Simulation summary

optB88-vdW//PBE0-D3(BJ) run on gas-phase reaction SiHF3 → SiF2 + HF (remark: not checked against measurements) finished: ΔH_298K of reaction = 274.0 kJ mol⁻¹
r2SCAN-D4//PBE0-D3(BJ) run on gas-phase reaction SiH4 + H2O → SiH3(OH) + H2 finished: ΔH_298K for the reaction = -71.6 kJ mol⁻¹
ωB97M-V//ωB97X-D3(BJ) run on homogeneous gas-phase protolytic reaction between InF3 and CH3OH producing In(CH3O)F2 and HF finished: 298 K reaction enthalpy = 24.8 kJ mol⁻¹, ΔG_rxn (100 °C, 1 bar) = 25.1 kJ mol⁻¹, ΔG_rxn (200 °C, 1 bar) = 25.7 kJ mol⁻¹, ΔG_rxn (300 °C, 1 bar) = 26.3 kJ mol⁻¹, ΔG_rxn (400 °C, 1 bar) = 26.8 kJ mol⁻¹
ωB97M-V//PBE0-D3(BJ) run on gas-phase reaction SiBr2I2 → SiBrI2 + Br (remark: not checked against measurements) finished: ΔH_298K of reaction = 348.8 kJ mol⁻¹
PW6B95-D3(BJ)//ωB97X-D3(BJ) run on gas-phase addition pathway from WOF4 + SiH4 to WH(SiH3O)F4 (remark: not checked against measurements) finished: 298 K reaction enthalpy = 12.0 kJ mol⁻¹
PW6B95-D3(BJ)//ωB97X-D3(BJ) run on silylation channel of the gas-phase RhCl(PF3)2 + SiH2Cl2 reaction leading to Rh(SiHCl2)(PF3)2 + HCl (remark: not checked against measurements) finished: 298 K reaction enthalpy = 15.5 kJ mol⁻¹
PBE0-D3(BJ)//ωB97X-D3(BJ) run on the gas-phase reaction CH3CH2OH + SiH(NH2)3 → H2 + Si(NH2)3(OCH2CH3), second reactant: a molecular model of a hydride on nitride; surface modeled: silicon nitride (remark: not checked against measurements) finished: 298 K reaction enthalpy = -104.3 kJ mol⁻¹
RPBE//PBE0-D3(BJ) run on gas-phase reaction N2 → 2 N (remark: not checked against measurements) finished: ΔH_298K of reaction = 964.3 kJ mol⁻¹